{"compound": "non-crystalline In–Ga–Zn oxide with [In]:[Ga]:[Zn] = 1:1:2", "system": "O atom (bonded to 2 In and 2 Zn; 3.66 Å from the defect) at interstitial H (charge +1; as a hydroxyl; nearest metals In at 2.5 Å, Zn at 2.5 Å, In at 2.7 Å, In at 2.7 Å and Zn at 2.7 Å)", "method": "HSE06 on r2SCAN geometries", "remark": "such values missed their lab check; a learned potential made the glass", "¹⁷O quadrupolar coupling constant C_Q [MHz]": 2.42}